First-principles data

## C dangling bond (backed by three Si, a C adatom over a second-layer C) near the interface of SiO2 on the polar faces of 4H-SiC (model 2), 0.5 Å into the amorphous SiO2 from interface 1, the Si face, (0001), of 4H-SiC against SiO2, total charge 0, reaction: C• + H2 → C-H + H
LC-ωPBE results
remark: one path at one site in one model; the same calculation in HSE06 missed its lab check
asymptotic reaction energy (separated reactants to separated products): -0.21 eV

## cubic yttrium oxide (Ia-3, no. 206), indium in an interstitial position, in the lowest-lying minimum on its diffusion path
DFT (r2SCAN) results
remark: not checked against measurements
relaxation volume at charge +3, Fermi level at the top of the valence band: 11.4 Å³
trace of the relaxation volume tensor for q = +3, E<sub>F</sub> at the CBM: 24.5 Å³

## (001) face of bare monoclinic WO<sub>3</sub>, ordered monolayer of the thiol C7H8S (R-SH → RS* + H*, R = benzyl, H* on a surface anion), coverage 1.84 molecules nm⁻², 1 per surface cell
rev-vdW-DF2 results
remark: protons moved, so the layer isn't quite the equation's product
average number of molecule–surface bonds: 1 per molecule
S(molecule)–W(surface) bond length: 2.88 Å

## hexagonal ruthenium (P6<sub>3</sub>/mmc, no. 194), C-S pair (interstitial C and S on Ru's site), supercell with 96 lattice sites
PBEsol on rescaled r2SCAN geometries results
remark: not checked against measurements; the interaction reaches far, so further shells and periodic images may matter; only an order of magnitude, with no vibrational entropy
log₁₀ K<sub>eq</sub> for the pairing reaction X + Y ⇌ XY at 100 °C (dilute limit, concentrations normalized per host atom): 9.0
log₁₀ K<sub>eq</sub> for the pairing reaction X + Y ⇌ XY at 400 °C (dilute limit, concentrations normalized per host atom): 5.2

## HF-aided water scission of the Si-O bond in Si(OH)<sub>3</sub>-OH, in the aqueous phase, 1 M etchant, 3 more waters treated explicitly, associative channel
PBE0-D3(BJ)/SMD//B3LYP-D4 results
remark: this method missed its lab check
Gibbs free energy barrier at 25 °C (largest rise from the reactants or any preceding minimum): 78.5 kJ/mol
log10 of the reaction rate per bond in 1/s from the Eyring equation at 25 °C with 1 M etchant: -1.0

## cubic carbon (Fd-3m, no. 227), substitutional sodium dopant, charge -1, spin 1, about C2v symmetry, nucleus: C with 4 C at 1.47 to 1.55 Å, 1.47 Å from the atom with the most spin, mean of 6 alike
r2SCAN on HSE06 geometries results
spin density integrated over the atom's Voronoi cell: -0.007 electrons

## HCl-dosed-and-adsorbed Ge(100)(2×1)-H (one H atop each dimer atom, 3.1 HCl taken up per nm²), removal of one surface atom as GeCl2(g), simulation cell with a 1.28 nm² cross-section parallel to the surface
r2SCAN+rVV10 results
remark: not checked against measurements; a rebuilt layer, which a real surface needn't reach; an upper bound
E<sub>removal</sub> (easiest site found, any ligands from the surface): 1.06 eV

## hexagonal AlTi<sub>2</sub>C (P6<sub>3</sub>/mmc, no. 194), cleavage on the (0001) plane, MAX phase
DFT (r2SCAN) results
remark: this method missed its lab check; r2SCAN probably overstates the clean faces' magnetism; leaves out plastic flow and lattice trapping
mode I Griffith fracture toughness: 1.06 MPa m^0.5

## Ta(CH<sub>3</sub>)<sub>3</sub>Cl<sub>2</sub>···HBr precursor complex on the gas-phase protolysis pathway to Ta(CH<sub>3</sub>)<sub>3</sub>BrCl + HCl, singlet state
PW6B95-D3(BJ)//ωB97X-D3(BJ) results
remark: not checked against measurements
enthalpy at 298 K with respect to the infinitely separated reactants: -12.1 kJ/mol

## short-circuited TiN(111)/Al<sub>0.67</sub>Sc<sub>0.33</sub>N(0001)/TiN(111) capacitor with a wurtzite film and Ti-terminated electrodes, 8 cation planes thick, ordered alloy with zigzag chains of the rarer cation, rock-salt TiN strained to fit the film, abrupt single-domain model, with 1 N removed and 1 O added for each outermost cation at its top interface, polarized toward the top interface
r2SCAN+rVV10 results
remark: not checked against measurements; the electrode is strained by up to 5.6%; a band edge is near the Fermi level in r2SCAN+rVV10, so carriers may spill into the film
normal component of the electric field within the film (negative if directed against the polarisation): -2.4 MV/cm

## theta-Al2O3 (C2/m), Cl on O's site next to a vacancy of O, in the lowest form on its migration path
DFT-PBEsol results
remark: a rival form or path lies close; not checked against measurements
minimum eigenvalue of the elastic dipole tensor P(q = +1), electron chemical potential at the VBM (positive for a defect that expands the host): 3.9 eV
elastic dipole tensor, middle principal component, q = +1, E<sub>F</sub> at VBM, positive if the defect expands the lattice: 5.7 eV
maximum principal elastic dipole, charge +1, E<sub>F</sub> − E<sub>VBM</sub> = 0 (positive for expansion): 13.9 eV

## defect complex of an oxygen vacancy and an added hydrogen atom near the a-HfO<sub>2</sub>/a-InGaZnO<sub>4</sub> heterointerface, 2.0 Å from interface 2 on the amorphous InGaZnO<sub>4</sub> side
hybrid DFT (HSE06) results
remark: one site in one model; one charge is only metastable; the glass itself may hold the carrier; the passivant doesn't stay bonded at the defect; includes a wider rearrangement of the stack; its depth differs with its charge; this method missed its lab check
(+3/+2) charge transition level above the VBM of amorphous InGaZnO<sub>4</sub>: 3.35 eV
(+3/+1) charge transition level above the VBM of amorphous InGaZnO<sub>4</sub>: 2.78 eV

## GaAs (F-43m), Se on As's site at the Ga core of the 30° Shockley partial, Burgers vector 1/6⟨112⟩, line along ⟨110⟩, glide plane (111), core structure: glide set, with its core atoms paired along the line, one defect per 16.0 Å of line
HSE06 on r2SCAN geometries results
remark: the same calculation in r2SCAN missed its lab check in Si; includes the potential of a charged line, which depends on the cell
defect–dislocation binding energy for q = +1, positive for attraction: 0.37 eV

## amorphous SiO2 with 4.1 F per nm², etch step (*O)SiF3 + CF3(g) → *O• + SiF3(CF3)(g) (CF3• breaking the last Si-O back bond, from the Si side; once the site has reacted with 1 HF), at a site where one Si atom starts bonded to F at 1.56, F at 1.56, F at 1.57, O at 1.60 Å, 1.45 nm² cell
RPBE//r2SCAN+rVV10 results
remark: r2SCAN+rVV10 missed its lab check on barriers; one patch of a glass that a learned potential made; one site of one small amorphous model; semilocal DFT tends to lower or remove radicals' barriers; the surface is metastable, as it has a lower form
energy barrier from the adsorbed state: 2.36 eV
energy of the TS referenced to the separated reactants: 2.68 eV
reverse barrier from the adsorbed products: 0.24 eV
overall barrier including desorption (largest rise from any state to a later one): 2.68 eV

## amorphous In-Ga-Zn oxide (In:Ga:Zn = 2:1:1), O atom (bonded to 3 In and 1 Ga; 3.13 Å from the defect) at an O vacancy holding one H (charge +1; as H on metal; the missing O was bonded to 3 In; nearest metals In at 1.9 Å, In at 2.1 Å, In at 2.3 Å, In at 3.1 Å and Ga at 3.3 Å)
HSE06 on r2SCAN geometries results
remark: such values missed their lab check; a learned potential made the glass
¹⁷O C_Q: -2.35 MHz

## 2H-WS<sub>2</sub> (P63/mmc) substitutionally doped with antimony to 7.7×10²⁰ cm⁻³ (2.08% of the sulfur sites), bulk layered host at its undoped r2SCAN+rVV10 lattice constants, regularly spaced neutral dopants, without spin-orbit effects
r2SCAN on r2SCAN+rVV10 geometries results
remark: the same calculation in HSE06 missed its lab check
calculated carrier-induced bandgap shift at matched hole density (undoped host, uniform neutralising background): 0.009 eV
hole effective mass from the plasma frequency (undoped host in jellium, same p): 0.794 m_e
unscreened plasma energy of the undoped host at the same hole concentration with a jellium background: 1.15 eV

## amorphous InGaZnO<sub>4</sub>, O atom (neighbours Zn at 1.88 Å (which has 4 O), Ga at 1.89 Å (5 O), Ga at 1.96 Å (5 O); 2.8 Å from the defect) at interstitial H (charge -1; as H on metal; nearest metals Zn at 1.6 Å, In at 1.9 Å, Zn at 2.5 Å, Ga at 3.5 Å and Ga at 3.5 Å)
LAK on r2SCAN geometries results
remark: such values missed their lab check; a learned potential made the glass; usually not the lowest form at this charge
¹⁷O C_Q: 4.46 MHz
electric field gradient asymmetry parameter: 0.24

## monoclinic As2Se3 (P21/c), K on As's site, on the 4e site with 3 Se neighbours at a mean 2.42 Å
r2SCAN+rVV10 results
potassium Bader net charge at a total defect charge of 0: 0.80 e
potassium Bader net charge at a total defect charge of -2: 0.78 e

## defect complex of an oxygen vacancy and an added nitrogen atom near the a-HfO<sub>2</sub>/a-InGa<sub>3</sub>Zn<sub>2</sub>O<sub>8</sub> heterointerface, 0.7 Å from interface 1 on the amorphous InGa<sub>3</sub>Zn<sub>2</sub>O<sub>8</sub> side
DFT (r2SCAN) results
remark: one site in one model; shallow levels aren't counted; includes a wider rearrangement of the stack; a more oxidized form may be more stable
stable charge state at the VBM of amorphous InGa<sub>3</sub>Zn<sub>2</sub>O<sub>8</sub>: 5 e

## the reaction Mo(NH)(CO)4* → Mo(NH)(CO)3* + CO* on Mo/N-terminated β-Mo2N(001)
RPBE//rev-vdW-DF2 results
remark: an earlier saddle may be higher
activation energy (E<sub>a</sub>) relative to the adsorbed reactant state: 0.31 eV

## rhombohedral barium titanate, potassium incorporated on the titanium sublattice
DD-RSH-CAM results
remark: this charge state isn't settled
nearest-neighbour K–O distance, charge state +1: 2.36 Å
K off-site displacement, q = +1: 0.48 Å
nearest-neighbour K–O distance, charge state -1: 2.36 Å
K off-site displacement, q = -1: 0.40 Å
nearest-neighbour K–O distance, charge state -3: 2.33 Å
K off-site displacement, q = -3: 0.14 Å

## 8-formula-unit BaTiO<sub>3</sub> perovskite supercell with 1 Nd substituted for Ba and 1 Al for Ti, single SQS cell, stress σ = 0, SG R3m, pseudocubic setting with a ≤ b ≤ c
DFT-PBEsol results
remark: not checked against measurements
lattice parameter along the a axis: 3.956 Å
cell length b: 3.956 Å
cell length c: 3.956 Å
formula-unit volume: 61.89 Å³
average cation–anion–cation bond angle between linked octahedra: 174.1 deg
largest cell-angle deviation Δθ<sub>max</sub> from 90°: 0.1 deg

## subsurface O interstitial in N-terminated ε-TaN(10-11), least strongly bound atom of the O adlayer (4.8 nm⁻², 4 per cell), lowest-energy site at a depth of 2.15 to 4.3 Å, other adatoms remaining on the surface
rev-vdW-DF2 results
remark: this method missed its lab check on pure metals
energy relative to the adsorbed state O*: 1.16 eV

## trigonal ditantalum nitride (P-31m, no. 162), P trapped at a vacancy of Ta
DFT (r2SCAN) results
remark: not checked against measurements; the lowest interstitial has a host atom off its site, which may take a high barrier to reach; in the undisturbed crystal it would dissolve less, bind to vacancies more strongly and perhaps move faster
log10 of the vacancy concentration per host atom required to trap 50% of the P at 100 °C: -32.8
log10 of the vacancy concentration per host atom required to trap 50% of the P at 400 °C: -18.4
log10 of the vacancy concentration per host atom required to trap 50% of the P at 800 °C: -11.8